Computed values

Crystal  Symmetry  System  Theory  Remark  Result
monoclinic HfO2  P21/c  vacancy of O, charge -2, spin 1, on the O site with 4 Hf at a mean 2.20 Å, about C1 symmetry  HSE06  the ground state is unsure  summed spin population Σρ(Hf) 1.38 electrons; summed spin population Σρ(O) 0.62 electrons
a-SiO2 slab with 4.1 surface OH per nm²  -  Mo(C6H6)2 adsorbed on a full inhibitor layer of bis(dimethylamino)dimethylsilane (bound by SiMe2(NMe2)2 + H* → SiC4H12N* + C2H7N; 2.1 per nm²), 1.45 nm² cell  r2SCAN+rVV10  not checked against measurements; a structure isn't fully relaxed; one patch of a glass that a learned potential made; the slab has a lower form  molecular adsorption energy, E(surface + molecule) − E(surface) − E(molecule) -0.72 eV